We ran r²SCAN+rVV10 on an isolated Ta adatom on the bare TaC(100) surface and found that its distance to the closest C atom at the transition state for the easiest surface hop is 1.97 Å, its z_TS − z_top(clean) for the lowest-barrier hop is 1.80 Å, its net atomic charge from Bader analysis at the saddle of the easiest hop is 0.50 e and its magnitude of the adatom's Hirshfeld spin moment at the transition state of the lowest-barrier hop is 0.00 Bohr magnetons. When an isolated Ru adatom on the bare TiC(100) surface is calculated with r²SCAN+rVV10, the closest C separation at the energetically most favourable adsorption site is 2.01 Å, the adsorption height at the most stable site, measured from the clean surface's topmost atom is 1.58 Å, the q_Bader at the most stable adsorption site is 0.15 e and the adatom spin moment magnitude (Hirshfeld) at the preferred adsorption site is 1.34 Bohr magnetons. We ran r²SCAN+rVV10 on an isolated palladium atom adsorbed on the graphene basal plane and found that its closest C separation at the energetically most favourable adsorption site is 2.16 Å, its adsorption height at the most stable site, measured from the clean surface's topmost atom is 2.18 Å, its q_Bader at the most stable adsorption site is 0.19 e and its adatom spin moment magnitude (Hirshfeld) at the preferred adsorption site is 0.00 Bohr magnetons. We ran GGA-PBEsol on Ru/Rh(111) (single Ru adatom, 0.25 ML C) (remark: the adatom is metastable, as it's lower once it enters or rearranges the surface; the added element's arrangement is assumed) and found that its closest C separation at the energetically most favourable adsorption site is 1.86 Å, its adsorption height at the most stable site, measured from the clean surface's topmost atom is 1.07 Å, its q_Bader at the most stable adsorption site is 0.49 e and its adatom spin moment magnitude (Hirshfeld) at the preferred adsorption site is 0.00 Bohr magnetons. We ran r²SCAN+rVV10 on Mo/Ru(0001) (single Mo adatom, 0.25 ML C) (remark: the added element's arrangement is assumed) and found that its closest C separation at the energetically most favourable adsorption site is 2.01 Å, its adsorption height at the most stable site, measured from the clean surface's topmost atom is 0.80 Å, its q_Bader at the most stable adsorption site is 0.83 e and its adatom spin moment magnitude (Hirshfeld) at the preferred adsorption site is 0.00 Bohr magnetons.